Simulation summary

compound	space group	case	functional	remark	result	observed
triclinic As15Bi2Nd15O64	P1	-	HSE06	4f levels left out	calculated E_gap 3.72 eV	-
orthorhombic N2SiZn	-	Ar_i defect	r²SCAN, against HSE06's band edges	-	E_C − E_D 2.65 eV; acceptor ionization energy ΔE_A from the valence band edge 4.75 eV; distance of the deepest charge transition level from the closer band edge 2.20 eV	-
In2S3	I41/amd	-	r²SCAN+rVV10	-	ΔE_f -0.77 eV/atom	formation enthalpy = -355.8 kJ/mol (298 K)
tetragonal C4Y3	P4/mnc	-	r²SCAN	-	K_0 120 GPa	-